{"compound": "spinel CdIn2Se4", "method": "QSGW with the vertex", "Eg (QSGW with vertex corrections) [eV]": 1.31, "smallest direct gap in vertex-corrected quasiparticle self-consistent GW [eV]": 1.45, "measured": "CdIn2Se4 (α, P-42m): band gap 1.61 eV (83 K, indirect, photoconductivity); CdIn2Se4 (β): smallest direct gap 1.49 eV (300 K, absorption)"}